DFT results

According to r²SCAN, ZnAl2Se4 in I-4 (remark: doubtful) has a hole effective mass m_h* harmonically averaged over directions of 0.468 m_e.
At the GGA-PBE level, BaSrMoWO8 in I-4 shows a hole effective mass m_h* harmonically averaged over directions of 2.776 m_e.
According to GGA-PBEsol, a 2D sheet of cadmium difluoride (+1.6% uniaxial strain along a shortest lattice vector) (remark: doubtful) has a hole effective mass m_h* harmonically averaged over directions of 2.003 m_e.
According to PBE+D3, ordered Ga0.5Al0.5Sb0.75As0.25 in Amm2, #38 (remark: doubtful: the gap is so narrow that the bands may be inverted) has a hole effective mass m_h* harmonically averaged over directions of 0.062 m_e.
At the GGA-PBEsol level, ordered CdS0.5Se0.25Te0.25 in Cm, #8 (-2% biaxial strain in the (001) plane) shows a hole effective mass m_h* harmonically averaged over directions of 0.193 m_e, an energy difference ΔE with respect to the unstrained lattice of 4.959 meV/atom and a ⟨σ_∥⟩ (tension positive) of -1.375 GPa.
According to AM05, a sheet of AsSbSTe2 has a hole effective mass m_h* harmonically averaged over directions of 0.554 m_e.
According to GGA-PBEsol, geikielite (magnesium titanium trioxide) (-1% uniaxial strain along [11-20]) (remark: doubtful) has a hole effective mass m_h* harmonically averaged over directions of 1.820 m_e.
According to GGA-PBE, CaHfO3 in Pm-3m (on the lattice of CaTiO3) has a hole effective mass m_h* harmonically averaged over directions of 0.539 m_e.
According to vdW-DF-cx, ordered In0.5Ga0.5Se in P63mc, #186 has a hole effective mass m_h* harmonically averaged over directions of 0.116 m_e.
According to GGA-PBEsol, Al3 As1 P2 in Pmm2, #25 (+2.4% shear strain between [001] and [100]) has a hole effective mass m_h* harmonically averaged over directions of 0.306 m_e.
At the GLLB-SC level, ordered Mg0.25Cd0.5Zn0.25Se in I-4, #82 (+2.4% biaxial strain in the (001) plane) shows a hole effective mass m_h* harmonically averaged over directions of 0.354 m_e.
According to GGA-PBEsol, O7 Pb3 Ti2 in I4/mmm, #139 has a hole effective mass m_h* harmonically averaged over directions of 0.441 m_e.
According to mBJ, As2 Ga3 P1 in Cmc21, #36 (on the lattice of Al3PAs2) has a hole effective mass m_h* harmonically averaged over directions of 0.260 m_e.
At the r²SCAN level, CdMnSe2 in Pm (+3% biaxial strain in the (100) plane) shows a hole effective mass m_h* harmonically averaged over directions of 0.446 m_e, a largest on-site spin moment of 4.409 μB, an energy difference ΔE with respect to the unstrained lattice of 12.51 meV/atom and a ⟨σ_∥⟩ (tension positive) of 2.440 GPa.
According to GGA-PBE, diniobium pentoxide in Pbam, #55 (-0.75% biaxial strain in the (010) plane) (remark: doubtful) has a hole effective mass m_h* harmonically averaged over directions of 4.707 m_e.
According to GGA-PBE, wurtzite gallium mononitride in P63mc, #186 (-0.5% uniaxial strain along [11-20]) has a hole effective mass m_h* harmonically averaged over directions of 0.383 m_e, an energy difference ΔE with respect to the unstrained lattice of 0.271 meV/atom and a tension-positive uniaxial stress of -1.391 GPa. In the lab, unstrained GaN (wurtzite, P63mc) shows a hole mass of 0.8 m_e.
According to MS2, a 2D sheet of molybdenum(IV) telluride (-1% biaxial strain in its plane) has a hole effective mass m_h* harmonically averaged over directions of 0.719 m_e, an energy difference ΔE with respect to the unstrained lattice of 2.555 meV/atom and an average in-plane stress (tensile positive) of -1.176 N/m.
At the GGA-PBE level, strontium metaantimonate in P-31m, #162 (on the lattice of SrBi2O6) shows a hole effective mass m_h* harmonically averaged over directions of 3.913 m_e.
At the LDA level, ordered Sc0.625Al0.375N in P3m1, #156 shows a hole effective mass m_h* harmonically averaged over directions of 0.440 m_e.
At the GGA-PBE level, Ba1 O6 Pb1 Ti2 in Pmm2, #25 (-0.8% biaxial strain in the (010) plane) (remark: doubtful: it relaxed to a cell whose proportions differ from the given one's by over 8%) shows a hole effective mass m_h* harmonically averaged over directions of 1.415 m_e, an energy difference ΔE with respect to the unstrained lattice of 0.797 meV/atom and a ⟨σ_∥⟩ (tension positive) of -0.966 GPa.
According to GGA-PBE, MgCdPb2O4 in Pm (+1.8% shear strain between [001] and [010]) (remark: doubtful) has a hole effective mass m_h* harmonically averaged over directions of 2.774 m_e.
At the GGA-PBEsol level, ordered Cd0.4Zn0.6S0.8Se0.2 in R3m, #160 (-3.6% biaxial strain in the (0001) plane, other dimensions held) shows a hole effective mass m_h* harmonically averaged over directions of 0.339 m_e, an energy difference ΔE with respect to the unstrained lattice of 29.50 meV/atom and a ⟨σ_∥⟩ (tension positive) of -6.135 GPa.
According to PBE+D3(BJ), Ge2SiN4 in Pm (+2% uniaxial strain along [010], other dimensions held) (remark: doubtful) has a hole effective mass m_h* harmonically averaged over directions of 1.186 m_e.
At the GGA-PBE level, Ba2 Bi1 O6 Sb1 in Fm-3m, #225 shows a hole effective mass m_h* harmonically averaged over directions of 0.697 m_e.